DFT results

clean Co(0001), surface Co atom (bonded to 9 Co, and to Cl of the adsorbate; level with the adsorbate-free surface's top heavy atom; one of 6 alike) beside reacted Si(nPr)Cl3 (split into C3H7ClSi (on Co) and 2 × Cl (on Co)), at a coverage of 1.19/nm² by r2SCAN+rVV10 (remark: other products may be lower) → shortest Co–Co bond 2.38 Å, maximum Co–Co bond length 2.53 Å, Co–Cl(ads) bond length 2.34 Å